First-principles data

Crystal & System & Theory & Remark & In 1s binding energy shift without final-state effects, relative to the In average in the defect-free film [eV] & Initial-state In 1s core-level shift (CLS) from the same atom's binding energy in the pristine structure [eV] \\
\hline
a-InZnO (In:Zn = 1:3) & In atom (bonded to 6 O; to 4 O without the defect; 2.60 Å from the defect) at interstitial H (charge +1; as a hydroxyl; nearest metals Zn at 2.4 Å, Zn at 2.5 Å, In at 2.6 Å, In at 2.9 Å and Zn at 2.9 Å) & DFT (r2SCAN) & not checked against measurements; a learned potential made the glass; includes a lasting rearrangement of the glass; without the cell's charged background, about 0.2 eV higher per unit of positive charge; with the core hole its sign may differ & -0.46 & -0.49 \\
amorphous In-Ga-Zn oxide (In:Ga:Zn = 4:2:3) & In atom (bonded to 5 O; to 6 O without the defect; 2.75 Å from the defect) at an O vacancy holding one H (charge -1; as H on metal; the missing O was bonded to 3 In and 1 Zn; nearest metals In at 2.0 Å, In at 2.0 Å, Zn at 2.3 Å, In at 2.7 Å and Zn at 3.2 Å) & DFT (r2SCAN) & not checked against measurements; a learned potential made the glass; it may ionize in a larger cell; metals trap two of the electrons, and in HSE06 such forms are almost never as stable as charge +1; without the cell's charged background, about 0.2 eV higher per unit of positive charge; with the core hole its sign may differ & -0.01 & 0.21 \\
amorphous In-Ga-Zn oxide (In:Ga:Zn = 1:1:4) & In atom (with a share of the trapped electrons; neighbours O at 2.07, 2.12, 2.30 and 2.40 Å; nearest metal In at 2.75 Å; 2.91 Å from the defect) at interstitial H (charge -1; as a hydroxyl; nearest metals Zn at 2.5 Å, In at 2.6 Å, Zn at 2.9 Å, In at 2.9 Å and Zn at 3.4 Å) & DFT (r2SCAN) & not checked against measurements; a learned potential made the glass; metals trap two of the electrons, and in HSE06 such forms are almost never as stable as charge +1; includes a lasting rearrangement of the glass; without the cell's charged background, about 0.2 eV higher per unit of positive charge; with the core hole its sign may differ & 0.31 & 0.03 \\
a-InGaO (In:Ga = 1:1) & In atom (bonded to 5 O; 3.76 Å from the defect) at an O vacancy (charge 0; the missing O was bonded to 2 In and 1 Ga; nearest metals Ga at 1.6 Å, In at 2.0 Å, In at 2.3 Å, In at 3.6 Å and In at 3.7 Å) & DFT (r2SCAN) & not checked against measurements; a learned potential made the glass; with the core hole its sign may differ & -0.11 & 0.00 \\
a-In–Ga–Zn–O with cation ratio In:Ga:Zn = 1:4:1 & In atom (bonded to 5 O; 2.70 Å from the defect) at interstitial H (charge -1; as a hydroxyl; nearest metals Ga at 2.5 Å, Ga at 2.7 Å, In at 2.7 Å, In at 2.7 Å and Zn at 2.8 Å) & DFT (r2SCAN) & not checked against measurements; a learned potential made the glass; metals trap two of the electrons, and in HSE06 such forms are almost never as stable as charge +1; includes a lasting rearrangement of the glass; without the cell's charged background, about 0.2 eV higher per unit of positive charge; with the core hole its sign may differ & 0.29 & -0.29 \\
amorphous In-Zn oxide (In:Zn = 5:1) & In atom (bonded to 5 O; 2.77 Å from the defect) at interstitial H (charge +1; as a hydroxyl; nearest metals In at 2.6 Å, In at 2.8 Å, In at 2.9 Å, In at 2.9 Å and In at 3.1 Å) & DFT (r2SCAN) & not checked against measurements; a learned potential made the glass; without the cell's charged background, about 0.2 eV higher per unit of positive charge; with the core hole its sign may differ & 0.33 & 0.14 \\
a-InZnO (In:Zn = 2:1) & In atom (bonded to 6 O; 3.93 Å from the defect) at an O vacancy (charge 0; the missing O was bonded to 3 In; nearest metals In at 1.7 Å, In at 2.1 Å, In at 3.4 Å, In at 3.6 Å and In at 3.8 Å) & DFT (r2SCAN) & not checked against measurements; a learned potential made the glass; it may ionize in a larger cell; with the core hole its sign may differ & -0.09 & 0.07 \\
a-InGaO (In:Ga = 3:1) & In atom (neighbours O at 2.03, 2.04, 2.05 and 2.10 Å; nearest metal Ga at 3.14 Å; 2.17 Å from the defect) at an O vacancy (charge +2; the missing O was bonded to 3 In; nearest metals In at 2.2 Å, In at 2.3 Å, In at 2.4 Å, Ga at 3.6 Å and Ga at 3.8 Å) & DFT (r2SCAN) & not checked against measurements; a learned potential made the glass; includes a lasting rearrangement of the glass; without the cell's charged background, about 0.2 eV higher per unit of positive charge; with the core hole its sign may differ & 0.55 & 0.75 \\